DFT results

SrPb3 [Pm-3m], r2SCAN-relaxed structure by r2SCAN+SOC (remark: the lattice has imaginary phonons at 295 K in one or more functionals) -> resistivity–mean free path product, constant-λ approximation 30.3 ×10⁻¹⁶ Ω m²
MgCu4In [F-43m], r2SCAN-relaxed structure by r2SCAN+SOC -> resistivity–mean free path product, constant-λ approximation 8.66 ×10⁻¹⁶ Ω m²